DFT results

Compound & Symmetry & Case & Method & Remark & Result & experiment \\
\hline
tantalum niobium vanadium oxide TaNbV$_{2}$O$_{10}$ & P4, No. 75 & N on the O site (site 1 of 4), 10% N doping & DFT-PBEsol & - & computed largest energy gap near the Fermi level 0.792 eV; computed occupied-unoccupied gap 0.000 eV & - \\
CaGaGeH & P3m1, No. 156 & - & revPBE+D3(BJ) & - & computed largest energy gap near the Fermi level 0.507 eV; computed occupied-unoccupied gap 0.507 eV & - \\
SnGe$_{3}$Si$_{2}$N$_{8}$ & R3m, No. 160 & - & HSE06@PBE & - & computed largest energy gap near the Fermi level 3.251 eV; computed occupied-unoccupied gap 3.251 eV & - \\
Au$_{3}$NbSe$_{3}$S & R3m, No. 160 & W on the Nb site, 1 out of 4 & DFT (LDA) & - & computed largest energy gap near the Fermi level 0.228 eV; computed occupied-unoccupied gap 0.000 eV & - \\
Ga$_{4}$P$_{3}$As & Amm2, No. 38 & - & DFT-PBEsol & - & computed largest energy gap near the Fermi level 1.089 eV; computed occupied-unoccupied gap 1.089 eV & GaP0.75As0.25 (alloy, F-43m): band gap 2.12 eV (300 K, indirect, single-crystal epitaxial film, optical measurement) \\
TiSnSe4 & P3m1 & - & DFT-HSE06 & - & computed largest energy gap near the Fermi level 0.494 eV; computed occupied-unoccupied gap 0.494 eV & - \\
NaScO2 & R-3m & Sr substituting for Na, under +4.5% of biaxial strain in the (0001) plane, 1 in 7 & DFT-PBEsol & - & computed largest energy gap near the Fermi level 3.849 eV; computed occupied-unoccupied gap 0.000 eV & - \\
Rb2MnS2 & Ibam & Cu substituting for Mn, 1 in 6 & DFT-PBE & not the ground state & computed largest energy gap near the Fermi level 1.012 eV; computed occupied-unoccupied gap 0.000 eV & - \\
Ga5Al3As8 & P3m1 & neutral Ga-on-Al antisite (site 3 of 3), 48-atom cell & DFT-r2SCAN & - & computed largest energy gap near the Fermi level 0.915 eV; computed occupied-unoccupied gap 0.915 eV & - \\
yttrium scandium aluminum oxide YScAl$_{2}$O$_{6}$ & R3, No. 146 & - & DFT (LDA) & - & computed largest energy gap near the Fermi level 4.506 eV; computed occupied-unoccupied gap 4.506 eV & - \\
lead diiodide & - & Tl on the Pb site in a sheet, 1 out of 12 & DFT-HSE06 & - & computed largest energy gap near the Fermi level 2.139 eV; computed occupied-unoccupied gap 0.646 eV; total spin moment per cell 1 μB; largest local spin magnetic moment μ$_{spin}$ 0.264 μB & - \\
tetragonal lead titanium oxide & P4mm, No. 99 & neutral Pb monovacancy, supercell of 30 atoms & DFT-PBEsol & - & computed largest energy gap near the Fermi level 0.959 eV; computed occupied-unoccupied gap 0.593 eV & - \\
Pb$_{2}$GeS$_{4}$ & P2$_{1}$/c, No. 14 & neutral Ge monovacancy, supercell of 28 atoms & HSE06@PBE & - & computed largest energy gap near the Fermi level 2.259 eV; computed occupied-unoccupied gap 2.259 eV & undoped Pb2GeS4 (α, monoclinic, P21/c): band gap 2.29 eV \\
ZrPtSi & F-43m & Ge substituting for Si, 1 in 8 & HSE06@PBE & - & computed largest energy gap near the Fermi level 1.596 eV; computed occupied-unoccupied gap 1.596 eV & - \\
HfTiO4 & P21 & neutral O interstitial, 24-atom cell & DFT-HSE06 & - & computed largest energy gap near the Fermi level 4.008 eV; computed occupied-unoccupied gap 4.008 eV & HfTiO4 (orthorhombic, Pbcn): optical gap 3.42 eV (nanostructure, nanocrystalline sputtered film, allowed indirect transition, optical transmission) \\
Cd$_{4}$Te$_{3}$Se & P$\bar{4}$3m, No. 215 & neutral Cd self-interstitial, supercell of 32 atoms & DFT-HSE06 & - & computed largest energy gap near the Fermi level 1.027 eV; computed occupied-unoccupied gap 0.000 eV; largest local spin magnetic moment μ$_{spin}$ 0.000 μB & - \\